Buckingham (force field) gives TiO2 in P6222 (-1.5% biaxial strain in the (11-20) plane) an energy relative to the unstrained cell of 1.692 meV/atom and a mean in-plane stress, positive in tension of -0.815 GPa. HSE06@PBE predicts that ordered Cd0.25Mg0.5Zn0.25Te in Cm has a computed band gap of 2.18 eV. PBEsol+U gives sodium chromite (NaCrO2) in C2/m a net magnetic moment of 0.00 μB/atom. PBEsol+D3(BJ) predicts that GaAlAs2 in P3m1 has a volume of 22.4 Å³/atom. GGA-PBE gives ordered NbAs0.5P0.5 in Cm (remark: doubtful: it includes the strain energy of another functional's geometry) a formation energy of -0.82 eV/atom. PET-OMat-S (machine-learned potential) gives PtVSi in P-62m (remark: not the ground state) a bulk modulus of 175 GPa. HSE06+D3(BJ)-ATM predicts that ordered Zr0.75Ti0.25O2 in Amm2 has a computed band gap of 4.35 eV. GGA-PBEsol gives ordered W0.25Mo0.75N in Fmm2 (-1.6% uniaxial strain parallel to [010]) a density of states within about 0.2 eV of the Fermi level of 0.540 states/eV per atom, an energy relative to the unstrained cell of 4.625 meV/atom and a uniaxial stress, positive in tension of -9.358 GPa. r²SCAN+D3(BJ) predicts that Cu2SeBr2 in Pmmm (under an applied pressure of 4 GPa) has a lattice constant a of 3.506 Å, a lattice constant b of 3.448 Å, a lattice constant c of 9.351 Å, a density of 5.375 g/cm³, a mean distance to the nearest neighbour of 2.319 Å and a shortest distance from Se to its first shell of neighbours of 2.341 Å. GGA-PBEsol predicts that HAlO2 in Pa-3 (+2.4% uniaxial strain along [001], other dimensions held) has a mean electron effective mass of 0.36 m_e. PET-MAD-S 1.6 (machine-learned potential) predicts that PaIr3 in Pm-3m (+2.4% biaxial strain in the (001) plane, other dimensions held) has an energy relative to the unstrained cell of 35.44 meV/atom and a mean in-plane stress, positive in tension of 13.24 GPa. r²SCAN gives AlAgCo in I4mm (+1.6% axial strain along [001] at fixed cross-section) a computed band gap of 0.00 eV. GGA-PBE gives orthorhombic lanthanum lutetium oxide (remark: doubtful) a hole mass (harmonic mean over directions) of 2.190 m_e. GFN1-xTB (tight binding) predicts that Ni3CoSi8 in Cmmm (under biaxial strain of +2% in the (001) plane) has a volume of 14.8 Å³/atom. PET-OMat-S (machine-learned potential) gives Mo4W2TaAl in R-3m a formation energy of -0.07 eV/atom. GGA-PBE gives gamma′-AlPt3 a density of states within about 0.2 eV of the Fermi level of 0.699 states/eV per atom and a mean Fermi velocity of 3.748 10⁵ m/s. PET-OMat-S (machine-learned potential) gives ordered Sn0.375Ge0.625 in P3m1 (under biaxial strain of -0.5% in the (0001) plane) an energy relative to the unstrained cell of 0.542 meV/atom and a mean in-plane stress, positive in tension of -0.602 GPa. GGA-PBE predicts that WAs in P6_3mc has a density of states within about 0.2 eV of the Fermi level of 0.984 states/eV per atom. DFT-LDA predicts that Ba2PCl in R-3m (+4.5% uniaxial strain along [1-100], other dimensions held) (remark: doubtful) has a mean electronic relative permittivity of 6.180 and a long-wavelength refractive index (mean over directions) of 2.486. GGA-PBEsol gives ruthenium diselenide (RuSe2) in Pnnm a bulk modulus of 150 GPa. GGA-PBE gives SrMnAsBi in I4/mmm a net magnetic moment of 0.00 μB/atom. HSE predicts that a two-dimensional structure of ordered W0.5Mo0.5Se2 (same cell size and shape as WMoS4) has an electron affinity of 3.54 eV. AM05 gives Ni7Ge2Si2 in P3m1 (under an applied pressure of 2 GPa) a density of states within about 0.4 eV of the Fermi level of 0.511 states/eV per atom. WC predicts that In3GaN4 in R3m has a volume of 14.8 Å³/atom.